| crystal | space group | system | functional | surface formation energy [J/m^2] |
|---|---|---|---|---|
| BiPd(11-20) slab | P6_3/mmc, no. 194 | - | DFT (PBE) | 0.7 |
| heterogenite (cobalt oxide hydroxide) | R-3m, no. 166 | (0001) surface plane, spin-restricted | r2SCAN+rVV10 | 0.9 |
| Pt2NdH2(11-20) slab | P6/mmm, no. 191 | - | DFT (r2SCAN) | 1.1 |
| Th2N2Te(01-11) slab | P-3m1, no. 164 | - | r2SCAN+rVV10 | 0.9 |
| AgPt2Cs(0001) slab | R-3m, no. 166 | - | DFT (r2SCAN) | 0.4 |
| Nb2BaO3N(010) slab | Pmm2, no. 25 | alternate slab termination | DFT (r2SCAN) | 1.6 |
| CsPd4Al2Te2 | I4/mmm | (001) surface, another cut | r2SCAN+rVV10 | 0.6 |
| Heusler AlZrCu2(110) slab | - | - | DFT (PBE) | 1.7 |
| Ir7ThBa(0001) slab | R-3m, no. 166 | - | DFT (PBE) | 0.7 |
| AlY2Ge(111) slab | Amm2, no. 38 | - | DFT (PBE) | 1.1 |
| Hf2S (dihafnium sulfide) | P6_3/mmc, no. 194 | (10-10) surface plane | DFT (r2SCAN) | 1.8 |
| AlOI (aluminium oxyiodide) | Pca2_1, no. 29 | (120) surface plane | r2SCAN+D4 | 0.2 |